Calculated properties

ωB97X-D3(BJ) gives the transition state of the gas-phase protolysis SnCl2 + CH3C(O)OH → Sn(CH3C(O)O)Cl + HCl (singlet path) a H-Cl distance (forming bond) of 1.31 Å and a H-Cl Mayer bond order (forming bond) of 0.88.
ωB97X-D3(BJ) gives the transition state of the gas-phase protolysis WCl6 + PH3 → W(PH2)Cl5 + HCl (singlet path) a H-Cl distance (forming bond) of 1.42 Å and a H-Cl Mayer bond order (forming bond) of 0.65.
ωB97X-D3(BJ) gives the pre-reaction complex of the gas-phase protolysis WCl₅ + CH₃C(O)OH → W(CH₃C(O)O)Cl₄ + HCl (doublet) a H-Cl distance (bond that the reaction forms) of 2.02 Å and a H-Cl Mayer bond order (bond that the reaction forms) of 0.17.
ωB97X-D3(BJ) gives the reactant complex of the gas-phase protolysis W(OH)3Cl3 + H2O → W(OH)4Cl2 + HCl (singlet) a H-Cl distance (bond that the reaction forms) of 2.31 Å and a H-Cl Mayer bond order (bond that the reaction forms) of 0.08.
ωB97X-D3(BJ) predicts that the transition state of the gas-phase protolysis MoCl3F + HF → MoCl2F2 + HCl (triplet path) has a H-Cl distance (forming bond) of 1.82 Å and a H-Cl Mayer bond order (forming bond) of 0.26.
ωB97X-D3(BJ) predicts that the transition state of the gas-phase silylation Ti(CH3)Cl3 + SiHCl3 → Ti(SiCl3)(CH3)Cl2 + HCl (singlet path) has a H-Cl distance (forming bond) of 1.44 Å and a H-Cl Mayer bond order (forming bond) of 0.54.
ωB97X-D3(BJ) gives the transition state of the gas-phase protolysis SiCl4 + (CH3)2NNH2 → SiCl3NHN(CH3)2 + HCl (singlet path) a H-Cl distance (forming bond) of 1.82 Å and a H-Cl Mayer bond order (forming bond) of 0.34.
ωB97X-D3(BJ) predicts that a gas-phase intermediate on the protolysis route from W(NH₂)₃Cl₃ + NH₃ to W(NH₂)₄Cl₂ + HCl (singlet, whose only reacting bonds are the old H-N and the new W-N) has a H-Cl distance (bond that the reaction forms) of 2.13 Å and a H-Cl Mayer bond order (bond that the reaction forms) of 0.23.
ωB97X-D3(BJ) gives the reactant complex of the gas-phase protolysis WCl5 + CH3CH2OH → W(CH3CH2O)Cl4 + HCl (doublet) a H-Cl distance (bond that the reaction forms) of 2.60 Å and a H-Cl Mayer bond order (bond that the reaction forms) of 0.03.
ωB97X-D3(BJ) predicts that the pre-reactive complex for the protonolysis reaction WO(NH₂)Cl₃ + NH₃ → WO(NH₂)₂Cl₂ + HCl in the gas phase (singlet) has a H-Cl distance (bond that the reaction forms) of 2.68 Å and a H-Cl Mayer bond order (bond that the reaction forms) of 0.02.
ωB97X-D3(BJ) predicts that the pre-reaction complex of the gas-phase protolysis IrCl(CO)₃ + (CH₃)₃CNH₂ → Ir((CH₃)₃CNH)(CO)₃ + HCl (singlet) has a H-Cl distance (bond that the reaction forms) of 2.82 Å and a H-Cl Mayer bond order (bond that the reaction forms) of 0.00.
ωB97X-D3(BJ) predicts that the TS of the protolysis GeCl₄(g) + HN(CH₃)₂(g) → GeCl₃N(CH₃)₂(g) + HCl(g) (singlet path) has a H-Cl distance (forming bond) of 1.69 Å and a H-Cl Mayer bond order (forming bond) of 0.49.
ωB97X-D3(BJ) predicts that the TS for gas-phase protolytic ligand exchange between VCl₄ and (CH₃)₂NNH₂ forming V(CH₃N(CH₃)NH)Cl₃ with release of HCl (doublet path) has a H-Cl distance (forming bond) of 1.52 Å and a H-Cl Mayer bond order (forming bond) of 0.60.
ωB97X-D3(BJ) gives the TS of the protolysis SiH₂Cl₂(g) + HBr(g) → SiH₂BrCl(g) + HCl(g) (singlet path) a H-Cl distance (forming bond) of 1.35 Å and a H-Cl Mayer bond order (forming bond) of 0.78.